Simulation summary

At the r2SCAN meta-GGA level, Fe<sub>2</sub>CoPt<sub>2</sub> in C2/m shows a (ρλ)_max (worst transport axis) of 12.3 ×10⁻¹⁶ Ω m² and a current spin polarization of 65 %.

At the r2SCAN meta-GGA level, Ti<sub>2</sub>AuC in Cmcm shows a (ρλ)_max (worst transport axis) of 26.9 ×10⁻¹⁶ Ω m².

At the r2SCAN meta-GGA level, PdIn2Ga3 in P63/mmc shows a (ρλ)_max (worst transport axis) of 16.0 ×10⁻¹⁶ Ω m².

According to r2SCAN meta-GGA, RuIr<sub>2</sub>Cu in P4/mmm has a (ρλ)_max (worst transport axis) of 8.78 ×10⁻¹⁶ Ω m².

According to r2SCAN+rVV10, Y<sub>4</sub>PtPTe<sub>2</sub> in P2/m has a (ρλ)_max (worst transport axis) of 35.7 ×10⁻¹⁶ Ω m².

According to r2SCAN meta-GGA, NiPt3Al in Cmcm has a (ρλ)_max (worst transport axis) of 20.9 ×10⁻¹⁶ Ω m² and a current spin polarization of 55 %.

According to r2SCAN meta-GGA, tetragonal Ir<sub>2</sub>ErSi<sub>2</sub> in I4/mmm, no. 139 has a (ρλ)_max (worst transport axis) of 20.5 ×10⁻¹⁶ Ω m².

According to r2SCAN meta-GGA, breithauptite (nickel antimonide) has a (ρλ)_max (worst transport axis) of 10.4 ×10⁻¹⁶ Ω m².